{"formula": "monoclinic Ba3Sn2P4 (1 0 0)", "sg": "No. 14", "case": "top layer Ba (out of BaSn), then a half-occupied layer of P, a half-occupied layer of P, Sn, 2 Ba, Sn (out of BaSn) and P", "xc": "r²SCAN+rVV10", "remark": "The ionisation energy lies outside the usual range, so it may be wrong", "calculated surface electronic gap [eV]": 0.28}
{"formula": "calcium metagermanate wollastonite (0 1 -1)", "case": "top layer O, then 2 O", "xc": "r2SCAN", "calculated surface electronic gap [eV]": 2.46}
{"formula": "tetragonal ErBi2O4Cl (1 0 2)", "sg": "No. 123", "case": "top layer O, then O and Bi", "xc": "r2SCAN", "remark": "4f levels left out", "calculated surface electronic gap [eV]": 1.92}
{"formula": "rhombohedral BaTa2V2O11 (0001)", "sg": "No. 166", "case": "top layer a half-occupied layer of Ba, then O", "xc": "r2SCAN", "calculated surface electronic gap [eV]": 2.97}
{"formula": "Ba2InNbO6", "sg": "Fm-3m", "case": "(111) surface, ending in half a plane of In over BaO3", "xc": "r2SCAN", "calculated surface electronic gap [eV]": 1.44}
{"formula": "monoclinic yttrium oxytungstate (Y2WO6)", "sg": "No. 13", "case": "(0 1 3) surface plane, top layer a half-occupied layer of O, then O", "xc": "r2SCAN", "calculated surface electronic gap [eV]": 3.29}
{"formula": "monoclinic lanthanum pyrosilicate (La2Si2O7)", "sg": "No. 12", "case": "(3 1 -1) surface plane, top layer Si, then LaO", "xc": "r2SCAN", "calculated surface electronic gap [eV]": 4.45}
{"formula": "orthorhombic Ag2PdO2 (0 1 3)", "sg": "No. 71", "case": "top layer O, then Ag", "xc": "r2SCAN", "calculated surface electronic gap [eV]": 0.26}